First-principles data

a mean-field microkinetic model on r²SCAN+rVV10//rev-vdW-DF2 (worse than guessing on published processes) run on Ir deposition on Ir(111) by thermal ALD with sequential exposures to the amidinate Ir(Me-amd)(CO)₂ and to CH₃OH, doses: 10 Pa for 2 s then 100 Pa for 10 s, with 5 s purges, Me-amd: N,N'-dimethylacetamidinate (remark: this model missed its lab check; the model has no sink for the precursor's carbon, so any that stays limits growth; unlimited, CVD-like growth from an endless supply of gas, with solid C favoured) finished: net Ir loading per cycle at T = 400 °C = 28 atoms/nm²
a mean-field microkinetic model on r²SCAN+rVV10//rev-vdW-DF2 (worse than guessing on published processes) run on thermal ALD recipe for IrSi (pulse order: IrCl₃, Si₃H₈) on IrSi(011) with Si surface termination (b < a < c cell), doses: 10 Pa for 2 s then 100 Pa for 10 s, with 5 s purges (remark: this model missed its lab check; growth from the precursor alone may be false; some by-products' volatility is assumed; saturation is unsure, as dense layers rebuild the surface; unlimited, CVD-like growth from an endless supply of gas, off the film's composition) finished: net Ir loading per cycle at T = 400 °C = 1300 atoms/nm², net Si loading per cycle at T = 400 °C = 2200 atoms/nm²